First-principles data

* otherwise hydrogen-covered germanium (110) surface, reaction P(SiH3)3(g) → P(SiH3)2* + SiH3* (dissociative adsorption) at two bonded surface atoms (bare Ge and bare Ge), A = 1.36 nm² per surface cell: r2SCAN+rVV10 (remark: this method missed its lab check on barriers) Ea (relative to the adsorbed state) 0.33 eV, saddle-point energy relative to the separated reactants -0.62 eV, ΔE‡_rev 0.94 eV, Ea,overall (largest energy increase from any state to a later one) 0.33 eV
* bixbyite In2O3, point defect Sb_In, charge +2, on the In site with 6 O at 2.18 Å, atom: In with 6 O at 2.10 to 2.33 Å, 3.4 Å from the defect: r2SCAN ΔSCF (remark: such values missed their lab check, which had only other elements) In 3d BE shift referenced to the same crystallographic site in the pristine host 0.86 eV, ΔEB(In 3d) relative to the perfect-crystal In site average 0.87 eV, initial-state contribution to the In 3d core-level shift relative to the same site in the perfect crystal 0.86 eV, screening contribution to the In 3d binding-energy shift with respect to the corresponding site in the pristine crystal 0.00 eV
* electron-impact fragmentation of AlCl2(NH3) gas into the cation AlCl(NH3)⁺ and the atomic anion Cl⁻: CCSD(T)//ωB97X-D3(BJ) (remark: not checked against measurements) thermochemical threshold at 0 K 7.45 eV
* amorphous Al2SiO5, one Ar atom, at one cell's bottleneck, in a ring of 5 Al, 2 Si and 7 O atoms, centred 1.48 Å from the nearest atom of the undisturbed glass, closest contact Ar to O 2.46 Å: rev-vdW-DF2 on r2SCAN+rVV10 geometries (remark: not checked against measurements; a learned potential made the glass; bonds of the glass change) permeation barrier (highest point on the lowest-barrier path through the glass, relative to the free gas) 2.68 eV
* wurtzite AlN in P63mc, Ni on Al's site, neutral, 3 unpaired electrons, 1e20 defects/cm³, 300 K, relaxation-time approximation: r2SCAN + T-matrix and Boltzmann transport (remark: this method missed its lab check; leaves out scattering by the defect's spin or reorientation) ν at 50% cumulative κL 3.4 THz, phonon MFP at 50% thermal conductivity accumulation 540 nm
* gas-phase ligand exchange Cu(acac)2 + AlH(CH3)2 → CuH(acac) + Al(acac)(CH3)2, acac: acetylacetonate: transition-state theory with Eckart tunneling on PW6B95-D3(BJ)//ωB97X-D3(BJ) (remark: not checked against measurements; in ωB97M-V at 300 °C it's limited by collisions, so only an upper bound; overstated, as the saddle lies below the reactants) base-10 logarithm of the limiting high-pressure rate constant k∞ in cm³ molecule⁻¹ s⁻¹ at 100 °C -9.5, base-10 logarithm of the limiting high-pressure rate constant k∞ in cm³ molecule⁻¹ s⁻¹ at 200 °C -9.4, base-10 logarithm of the limiting high-pressure rate constant k∞ in cm³ molecule⁻¹ s⁻¹ at 300 °C -9.4, base-10 logarithm of the limiting high-pressure rate constant k∞ in cm³ molecule⁻¹ s⁻¹ at 400 °C -9.4
* Al(N(CH3)2)2Br* → Al(N(CH3)2)2* + Br* on the Al/Sc-terminated Al3Sc(111) surface: harmonic transition-state theory on r2SCAN+rVV10//rev-vdW-DF2 (remark: the same calculation in rev-vdW-DF2 missed its lab check on barriers) log10 kf(200 °C) in s⁻¹ 10.5, log10 kf(300 °C) in s⁻¹ 11.1, log10 kf(400 °C) in s⁻¹ 11.6, log10 of the reverse rate coefficient in s⁻¹ per surface site at 300 °C, for unit coverages of the reacting species 8.8, log10 of the reaction probability per incident gas molecule at 300 °C 0.0
* native-oxide model for ruthenium consisting of a disordered RuO2 layer on Ru(0001) with 3.8 OH per square nanometre, reaction Hf(NMe2)4 → C8H23HfN4* + H* (by C-H scission; Hf(NMe2)4 = tetrakis(dimethylamido)hafnium), 1.57 nm² supercell, gas pressure 10 Pa: transition-state theory on rev-vdW-DF2//r2SCAN+rVV10 (remark: this method missed its lab check on sticking probabilities; a structure isn't fully relaxed; includes a change of the surface's moments; includes a rearrangement of the surface; its electronic state is in doubt; one patch of a glass that a learned potential made; other bonds change too; the product can fall back, so it assumes a further step that takes 1 s; with estimated vibrations) log10 of the net turnover frequency in s⁻¹ at 150 °C, neglecting competing reactions -1.8, log10 of the net turnover frequency in s⁻¹ at 250 °C, neglecting competing reactions -1.3, log10 of the net turnover frequency in s⁻¹ at 350 °C, neglecting competing reactions -1.1, log10 of the net turnover frequency in s⁻¹ at 450 °C, neglecting competing reactions -0.9
* clean W(110) surface, reaction C4H12NSi* + H2 → C4H13NSi + H* at a full inhibitor layer of bis(dimethylamino)dimethylsilane (bound by SiMe2(NMe2)2 → SiC4H12N* + C2H6N*; 1.3 per nm²), 1.48 nm² supercell, gas pressure 10 Pa: transition-state theory on rev-vdW-DF2//r2SCAN+rVV10 (remark: r2SCAN+rVV10 missed its lab check on layers' densities and losses; the products lie above the transition state; the saddle covers only an earlier part of the step; the saddle may be that of another motion) Arrhenius activation energy Ea with the adsorbed state as initial state, T = 250 °C 0.24 eV, log10 of the first-order rate constant for reaction of the adsorbed species, in s⁻¹, at 250 °C 7.7, log10 of the fraction of impinging molecules that react at 250 °C -9.2
* α-cristobalite SiO2(101) with 4.9 single silanols per nm², adsorbed product of the step O-Hf(OEt)3* + H2O → O-Hf(OH)(OEt)2* + EtOH (earlier: Hf(OEt)4 monomer binds at O-H and loses OEt as EtOH), coverage 0.61 per nm²: r2SCAN on r2SCAN+rVV10 geometries (remark: the product may have lower forms) change in vacuum level on adsorption (after minus before) -0.46 eV
* Ru(0001), with a quarter layer of O in hcp hollows (2×2), reaction aniline → C6H6N* + H* (by C-H scission, on the surface's metal atoms), 1.01 nm² cell, gas at 10 Pa: transition-state theory on r2SCAN+rVV10 (remark: this method missed its lab check on sticking probabilities) Arrhenius activation energy Ea with the adsorbed state as initial state, T = 250 °C 0.92 eV, log10(ν / s⁻¹) of the reaction out of the adsorbed state at 250 °C 12.6, log10 of the first-order rate constant for reaction of the adsorbed species, in s⁻¹, at 250 °C 3.8, base-10 logarithm of the reverse rate coefficient in s⁻¹ at 250 °C 8.4, log10 of the fraction of impinging molecules that react at 250 °C 0.0
* non-crystalline In–Ga–Zn oxide with [In]:[Ga]:[Zn] = 4:1:1, O atom (bonded to 3 In and 1 Zn; 3.34 Å from the defect) at interstitial H (charge +1; as a hydroxyl; nearest metals In at 2.5 Å, In at 2.6 Å, In at 2.8 Å, Ga at 3.1 Å and In at 3.1 Å): DFT-r2SCAN (remark: such values missed their lab check; a learned potential made the glass) NQCC C_Q for ¹⁷O 2.92 MHz, electric field gradient asymmetry parameter 0.39
* the reaction Al(CH3)3Cl* + Rh(CO)2* → Al(CH3)2Cl* + Rh(CH3)(CO)2* on Rh(211): r2SCAN+rVV10//rev-vdW-DF2 (remark: this method puts whole depositions too far uphill; a pose with a barely broken bond is lower; the slab's lower magnetic state isn't used) reaction energy with each species adsorbed separately -1.43 eV
* hydroxylated monoclinic HfO2(-111), with 2.3 terminal OH and 2.3 bridging OH per nm², HfCl4 adsorbed, 1.31 nm² cell: transition-state theory on rev-vdW-DF2//r2SCAN+rVV10 (remark: not checked against measurements) activation energy for molecular desorption from the Arrhenius equation at 250 °C 2.37 eV, log10 k_des (k_des in s⁻¹) for desorption of the intact molecule at 150 °C -10.5, log10 k_des (k_des in s⁻¹) for desorption of the intact molecule at 250 °C -5.1, log10 k_des (k_des in s⁻¹) for desorption of the intact molecule at 350 °C -1.5, log10 k_des (k_des in s⁻¹) for desorption of the intact molecule at 450 °C 1.1
* V_N near the Si2N2O/Si(001) interface, 1.7 Å into the a-Si2N2O layer from interface 2, bonded to 3 Si, EF at EV(Si), reference: N2 molecules: DFT-HSE06 (remark: one site in one model; a nearby site is lower; a lower state of another sort isn't counted; not checked against measurements) formation energy (q = +1) 2.79 eV
* an adlayer of Al(CH3) on Mo(111), 1.2 nm² cell: optB88-vdW//rev-vdW-DF2 (remark: not checked against measurements; at best metastable in rev-vdW-DF2) average formation energy per adsorbate at a coverage of 11.6 nm⁻², relative to bulk Al and gas-phase CH4 and H2 -0.48 eV, average formation energy per adsorbate at a coverage of 12.5 nm⁻², relative to bulk Al and gas-phase CH4 and H2 -0.34 eV